a single W adatom on Mg-substituted Al(111) (Mg in 1/4 of the top layer) was studied in transition-state theory on r²SCAN+rVV10 (remark: not checked against measurements; the adatom is metastable, as it's lower once it enters or rearranges the surface; functionals disagree on its spin; the added element's arrangement is assumed; the prefactor is assumed, and may be tenfold off), where its hopping rate per path in the easiest direction at 25 °C equals 2000 s⁻¹, its hopping rate per path in the easiest direction at 100 °C equals 200000 s⁻¹, its hopping rate per path in the easiest direction at 250 °C equals 4.2e+07 s⁻¹ and its hopping rate per path in the easiest direction at 400 °C equals 8.7e+08 s⁻¹. Within transition-state theory on PBEsol with r²SCAN+rVV10's prefactor, Co/Cu(100) (single Co adatom, 0.25 ML S) (remark: not checked against measurements; the added element's arrangement is assumed) is found to have a hopping rate per path in the easiest direction at 25 °C of 3e-10 s⁻¹, a hopping rate per path in the easiest direction at 100 °C of 9.1e-06 s⁻¹, a hopping rate per path in the easiest direction at 250 °C of 1.2 s⁻¹ and a hopping rate per path in the easiest direction at 400 °C of 800 s⁻¹. Within transition-state theory on PBEsol with r²SCAN+rVV10's prefactor, Fe/MgO(100) (single adatom, bare surface) (remark: the same calculation in r2SCAN+rVV10 missed its lab check on barriers) is found to have a hopping rate per path in the easiest direction at 25 °C of 2.1 s⁻¹, a hopping rate per path in the easiest direction at 100 °C of 540 s⁻¹, a hopping rate per path in the easiest direction at 250 °C of 300000 s⁻¹ and a hopping rate per path in the easiest direction at 400 °C of 9.7e+06 s⁻¹. Within transition-state theory on rev-vdW-DF2 with r²SCAN+rVV10's prefactor, a single Si adatom on α-quartz SiO2(0001) with 9.7 geminal silanols per nm² (remark: the same calculation in r2SCAN+rVV10 missed its lab check on barriers; the adatom is only metastable, as it can react with the surface) is found to have a hopping rate per path in the easiest direction at 25 °C of 8500 s⁻¹, a hopping rate per path in the easiest direction at 100 °C of 660000 s⁻¹, a hopping rate per path in the easiest direction at 250 °C of 9.6e+07 s⁻¹ and a hopping rate per path in the easiest direction at 400 °C of 1.5e+09 s⁻¹. Cu on 1L 1T-ZrS2 (one adsorbed atom) was studied in transition-state theory on r²SCAN+rVV10 (remark: this method missed its lab check on barriers; may depend on the cell and k-mesh), where its hopping rate per path in the easiest direction at 25 °C equals 430 s⁻¹, its hopping rate per path in the easiest direction at 100 °C equals 42000 s⁻¹, its hopping rate per path in the easiest direction at 250 °C equals 7.8e+06 s⁻¹ and its hopping rate per path in the easiest direction at 400 °C equals 1.4e+08 s⁻¹. Ti/Ag(111) (single adatom, 3% biaxial tensile strain) was studied in transition-state theory on RPBE with r²SCAN+rVV10's prefactor (remark: not checked against measurements; only a scale, as the barrier is under 3 kT), where its hopping rate per path in the easiest direction at 25 °C equals 1.2e+12 s⁻¹, its hopping rate per path in the easiest direction at 100 °C equals 1.3e+12 s⁻¹, its hopping rate per path in the easiest direction at 250 °C equals 1.5e+12 s⁻¹ and its hopping rate per path in the easiest direction at 400 °C equals 1.6e+12 s⁻¹. Within transition-state theory on r²SCAN+rVV10, one adsorbed Ti atom on a (111)-oriented Au substrate compressed by 3% along both in-plane directions (remark: not checked against measurements; the adatom is metastable, as it's lower once it enters or rearranges the surface; only a scale, as the barrier is under 3 kT) is found to have a hopping rate per path in the easiest direction at 25 °C of 2.3e+11 s⁻¹, a hopping rate per path in the easiest direction at 100 °C of 3.8e+11 s⁻¹, a hopping rate per path in the easiest direction at 250 °C of 6.6e+11 s⁻¹ and a hopping rate per path in the easiest direction at 400 °C of 9.1e+11 s⁻¹. one ruthenium adatom on a 1×1 commensurate cobalt overlayer two atomic layers thick on Rh(111) was studied in transition-state theory on PBEsol (remark: not checked against measurements; a lower route may have been missed; it's partly embedded in the top layer; functionals disagree on its spin; the added element's arrangement is assumed), where its hopping rate per path in the easiest direction at 25 °C equals 1100 s⁻¹, its hopping rate per path in the easiest direction at 100 °C equals 93000 s⁻¹, its hopping rate per path in the easiest direction at 250 °C equals 1.4e+07 s⁻¹ and its hopping rate per path in the easiest direction at 400 °C equals 2.3e+08 s⁻¹. Within transition-state theory on RPBE with PBEsol's prefactor, a single bismuth atom on the (0001) face of hafnium (remark: the same calculation in r2SCAN+rVV10 missed its lab check on barriers; the slab's magnetism may be an artefact; only a scale, as the barrier is under 3 kT) is found to have a hopping rate per path in the easiest direction at 250 °C of 5.6e+10 s⁻¹ and a hopping rate per path in the easiest direction at 400 °C of 1.1e+11 s⁻¹. a single V adatom on monolayer MoTe2 was studied in transition-state theory on PBEsol with r²SCAN+rVV10's prefactor (remark: the same calculation in r2SCAN+rVV10 missed its lab check on barriers; a closer site of lower spin may have been missed), where its hopping rate per path in the easiest direction at 25 °C equals 490 s⁻¹, its hopping rate per path in the easiest direction at 100 °C equals 59000 s⁻¹, its hopping rate per path in the easiest direction at 250 °C equals 1.4e+07 s⁻¹ and its hopping rate per path in the easiest direction at 400 °C equals 2.9e+08 s⁻¹. a single Co adatom on one layer of pseudomorphic Rh on Ir(111) was studied in transition-state theory on RPBE with r²SCAN+rVV10's prefactor (remark: not checked against measurements; the added element's arrangement is assumed), where its hopping rate per path in the easiest direction at 25 °C equals 1.6e+09 s⁻¹, its hopping rate per path in the easiest direction at 100 °C equals 6.7e+09 s⁻¹, its hopping rate per path in the easiest direction at 250 °C equals 3.4e+10 s⁻¹ and its hopping rate per path in the easiest direction at 400 °C equals 8.3e+10 s⁻¹. a single Nb adatom on bare TaC(100) was studied in transition-state theory on rev-vdW-DF2 with r²SCAN+rVV10's prefactor (remark: the same calculation in r2SCAN+rVV10 missed its lab check on barriers), where its hopping rate per path in the easiest direction at 25 °C equals 1.8e+09 s⁻¹, its hopping rate per path in the easiest direction at 100 °C equals 7e+09 s⁻¹, its hopping rate per path in the easiest direction at 250 °C equals 3.4e+10 s⁻¹ and its hopping rate per path in the easiest direction at 400 °C equals 8e+10 s⁻¹. Within transition-state theory on PBEsol with r²SCAN+rVV10's prefactor, one adsorbed Ti atom on a (110)-oriented W substrate compressed by 1.5% along both in-plane directions (remark: not checked against measurements) is found to have a hopping rate per path in the easiest direction at 25 °C of 40000 s⁻¹, a hopping rate per path in the easiest direction at 100 °C of 1.5e+06 s⁻¹, a hopping rate per path in the easiest direction at 250 °C of 9.9e+07 s⁻¹ and a hopping rate per path in the easiest direction at 400 °C of 9.9e+08 s⁻¹. Within transition-state theory on rev-vdW-DF2 with r²SCAN+rVV10's prefactor, a single Na adatom on clean Ge(100)-p(2×2) with buckled dimers (remark: the same calculation in r2SCAN+rVV10 missed its lab check on barriers; it lies within the top layers, so is no ordinary adatom; only a scale, as the barrier is under 3 kT) is found to have a hopping rate per path in the easiest direction at 25 °C of 3.7e+11 s⁻¹, a hopping rate per path in the easiest direction at 100 °C of 5.1e+11 s⁻¹, a hopping rate per path in the easiest direction at 250 °C of 7.4e+11 s⁻¹ and a hopping rate per path in the easiest direction at 400 °C of 9.1e+11 s⁻¹. a single bismuth atom on the (0001) face of rhenium was studied in transition-state theory on PBEsol with r²SCAN+rVV10's prefactor (remark: the same calculation in r2SCAN+rVV10 missed its lab check on barriers), where its hopping rate per path in the easiest direction at 25 °C equals 1.7e+10 s⁻¹ and its hopping rate per path in the easiest direction at 100 °C equals 3.8e+10 s⁻¹. a single oxygen atom on the (100) face of platinum was studied in transition-state theory on PBEsol with r²SCAN+rVV10's prefactor (remark: the same calculation in r2SCAN+rVV10 missed its lab check on barriers), where its hopping rate per path in the easiest direction at 25 °C equals 1.1e+08 s⁻¹, its hopping rate per path in the easiest direction at 100 °C equals 9.7e+08 s⁻¹, its hopping rate per path in the easiest direction at 250 °C equals 1.2e+10 s⁻¹ and its hopping rate per path in the easiest direction at 400 °C equals 4.7e+10 s⁻¹.